Computed values

GGA-PBEsol predicts that scandium gallium aluminum oxide (ScGaAl2O6) (Cm) has a cell parameter a of 12.36 Å, a unit cell dimension b of 3.060 Å and a lattice parameter c of 5.785 Å. LDA predicts that the (001) face of Co2Si-type dinickel germanide (3.6-Å-thick slab) (remark: doubtful) has a near-Fermi-level density of states (DOS, window half-width ≈ 0.2 eV) of 0.651 states/eV per atom. revPBE predicts that a sheet of BN (Fmm2) (4 layers) has an IP of 5.61 eV. GGA-PBEsol gives the (11-20) face of silver thallium selenide (AgTlSe2) (R3m) (8.7-Å-thick slab) an E_vac − E_CBM of 5.11 eV. GGA-PBE predicts that metallic lithium (Li) (Im-3m) has a bulk modulus of 14 GPa. In experiments on it, the bulk modulus is 12 GPa (298 K). PW91 predicts that the (100) face of rutile tin(IV) oxide (9.6-Å-thick slab) has an IP of 7.80 eV. When SnO2 (P42/mnm) is measured, the ionisation energy is 8.6 eV. PBE+D3(BJ) predicts that ZrHf3Se3STe4 (Cm) has a formation enthalpy of -1.12 eV/atom. r2SCAN+D3(BJ) gives gallium aluminum selenide (GaAlSe3) (Cc) (remark: doubtful: it includes the strain energy of another functional's geometry) a formation enthalpy of -0.84 eV/atom.